Compound & Symmetry & Case & Functional & Remark & Result \\
\hline
HfO2 & Pca21 & Y on Hf's site next to interstitial H, in its lowest form at each charge & DD-r2SCAN & the supercell may bias an open shell's anisotropy; not checked against measurements & lowest principal value of the elastic dipole (positive if it expands the crystal) (charge +1, Fermi level at the valence band top) 10.0 eV; middle principal value of the elastic dipole (positive if it expands the crystal) (charge +1, Fermi level at the valence band top) 13.6 eV; highest principal value of the elastic dipole (positive if it expands the crystal) (charge +1, Fermi level at the valence band top) 15.1 eV \\
baddeleyite (zirconia) & - & Al on the Zr site adjacent to Al on the Zr site, in its lowest form at each charge & DFT-HSE06 & not checked against measurements & lowest principal value of the elastic dipole (positive if it expands the crystal) (charge -2, Fermi level at the valence band top) -20.3 eV; middle principal value of the elastic dipole (positive if it expands the crystal) (charge -2, Fermi level at the valence band top) -7.7 eV; highest principal value of the elastic dipole (positive if it expands the crystal) (charge -2, Fermi level at the valence band top) -5.8 eV \\